Calculated properties

At the PET-MAD-S 1.6 (machine-learned potential) level, indium-site aluminum in BaCu₃InS₄ (Ama2) (sublattice concentration 1/4) shows a substitution energy of -1.36 eV. According to r²SCAN+SOC, aluminum-site magnesium in MoSi2-type Au₂Al (sublattice concentration 1/9) (remark: doubtful: it includes the strain energy of another functional's geometry) has a substitution energy of -0.52 eV. At the SevenNet-l3i5 (machine-learned potential) level, aluminum-site gallium (next to 3 Al, 8 Ru and 3 Ti) in Ti₂Ru₄PtAl₃ (Cm) (sublattice concentration 1/9) shows a substitution energy of 0.65 eV. At the HSE06 level, gold-site platinum (14-fold site) in CaY₂Au₃ (P4/mmm) (sublattice concentration 1/12) shows a substitution energy of -0.76 eV.